[r²SCAN] Ti2GaGe3 in Amm2, +2.4% biaxial strain in the (001) plane, other dimensions held: average distance from each atom to its closest neighbor = 2.659 angstrom, shortest Ge nearest-neighbour distance = 2.621 angstrom, d_max from Ge to its first coordination shell = 3.250 angstrom
[r²SCAN] ordered HgSe0.5Te0.5 in No. 156, [1-100] axis strained by +2.25%, remaining dimensions unchanged: average distance from each atom to its closest neighbor = 2.753 angstrom, shortest Se nearest-neighbour distance = 2.691 angstrom, d_max from Se to its first coordination shell = 2.767 angstrom
[r²SCAN] WMo8 in No. 139, ε_biax = +3.6% in the (100) plane, all other strains zero: average distance from each atom to its closest neighbor = 2.795 angstrom, shortest W nearest-neighbour distance = 2.795 angstrom, d_max from W to its first coordination shell = 2.795 angstrom
[r²SCAN] MgPb2ZnSe4 in No. 111, in the unit cell of MgCd2ZnSe4: average distance from each atom to its closest neighbor = 2.479 angstrom, mean distance d_avg of the 4 nearest atoms from the Pb site = 2.795 angstrom
[HSE06] TlNaTeBr4Cl2 in No. 5, in the unit cell of KNaTeBr4Cl2: average distance from each atom to its closest neighbor = 2.728 angstrom, mean distance d_avg of the 6 nearest atoms from the Tl site = 3.327 angstrom
[HSE06] Cs2KAlF6 in No. 225, in the unit cell of Cs2KSbF6: average distance from each atom to its closest neighbor = 2.278 angstrom, mean distance d_avg of the 6 nearest atoms from the Al site = 1.858 angstrom
[HSE06] SrHfO3 in R-3c, on the lattice of SrTiO3: average distance from each atom to its closest neighbor = 2.063 angstrom, mean distance d_avg of the 6 nearest atoms from the Hf site = 1.987 angstrom
[GGA-PBEsol] CdHgIn2F10 in P-1, on the lattice of ZnHgIn2F10: average distance from each atom to its closest neighbor = 2.067 angstrom, mean distance d_avg of the 6 nearest atoms from the Cd site = 2.192 angstrom